ZrMoC2 (P4/mmm) by PBEsol -> ΔH$_f$ -0.40 eV/atom
CoPt (Pm-3m) by PBEsol (remark: doubtful: it includes the strain energy of another functional's geometry) -> total energy with respect to the CuPt structure type 135.0 meV/atom
Ga$_2$Se$_2$Te, free-standing 2D crystal by HSE06 (remark: doubtful: this k-mesh is coarse for a metal) -> work function 5.23 eV
PtS$_2$Se$_2$Zr, free-standing 2D crystal, uniaxial strain ε$_{yy}$ = +3%, y in-plane and ⊥ shortest lattice vector by revPBE -> electron effective mass m* 0.44 m_e
wurtzite SiGe (P63mc) by MS2 (remark: doubtful: it includes the strain energy of another functional's geometry) -> ΔH$_f$ 0.06 eV/atom
Al$_2$MgO$_6$Zr (P4/mmm) by MACE-MPA-0 (machine-learned potential) -> min. optical phonon freq. at Γ (imag. as negative) -205.4 cm⁻¹
CdO$_2$Zn (P3m1) by WC -> energy relative to the Cm phase (form 1) 18.94 meV/atom
Br$_3$Cs$_2$I$_3$S (R3m) by SevenNet-l3i5 (machine-learned potential) -> elastic stiffness c44 2.74 GPa, Poisson's ratio (Voigt–Reuss–Hill average) 0.362, longitudinal sound velocity v$_l$ (polycrystalline) 1.774 km s⁻¹, v$_t$ (polycrystal) 0.825 km s⁻¹, Debye temperature derived from elastic moduli 79.08 K
Al$_3$BN$_6$Y$_2$ (P3m1) by r²SCAN -> hole conductivity effective mass (directional harmonic mean) 1.024 m_e
O$_4$SiSn (Pnc2) by PBEsol -> v$_t$ (polycrystal) 3.887 km s⁻¹, Debye temperature derived from elastic moduli 605.4 K
HfSe$_4$Zr (Cmmm), fixed HfTiSe$_4$ cell by PBEsol -> calculated band gap 0.00 eV
HgSSeZn (R3m) by r2SCAN0 -> calculated min. direct gap 1.519 eV
As$_2$In$_4$NP (Pm) by PET-OMAD-S (machine-learned potential) -> Debye temperature derived from elastic moduli 255.9 K
BrCsI$_2$Sn perovskite (P4/mmm), biaxial ε$_∥$ = -0.75%, (001) plane by PET-OMAD-S (machine-learned potential) -> strain-induced change in total energy 0.724 meV/atom, mean in-plane stress (negative in compression) -0.365 GPa
LaLuTe$_6$ (Amm2), ε_[100] = -1.2%, uniaxial by PBE+D3(BJ) -> cell parameter a 4.255 Å, lattice parameter b 4.360 Å, c lattice constant 25.52 Å, mass density 7.571 g/cm^3, average nearest-neighbor distance ⟨d$_{NN}$⟩ 3.101 Å, shortest Lu nearest-neighbour distance 3.121 Å
Li$_2$NbS$_6$Ta (R3) by SevenNet-0 (machine-learned potential) -> min. optical phonon freq. at Γ (imag. as negative) 64.98 cm⁻¹